rev-vdW-DF2 gives rhombohedral Hf₃SeS₅ (R3, no. 146) an electron effective mass of 0.57 m_e.
DFT (PBEsol) predicts that monoclinic Ba₂Ca₂SiGeS₈ (Pm, no. 6) has an electron effective mass of 0.92 m_e.